Computed values

rev-vdW-DF2 gives solid La(C8H17N2)3 (C8H17N2 has SMILES CC[N-]C(C)=NC(C)(C)C) (molecular crystal, space group P21/c, 4 formula units per primitive cell, hypothetical packing copied from the Gd analogue) a mean La-N bond length of 2.530 Å, a shortest intermolecular H-H contact of 2.07 Å, a shortest intermolecular C-H contact of 2.82 Å and a shortest intermolecular N-H contact of 2.84 Å.